- Cs2SeI4 (I4/mmm), +1.2% biaxial strain parallel to (001): optB88-vdW volume 52.0 Å³ per atom
- CaLaAg2As2 (P-3m1), constrained to the CaLaPd2As2 lattice: WC density of states within about 0.2 eV of the Fermi level 0.336 states/eV per atom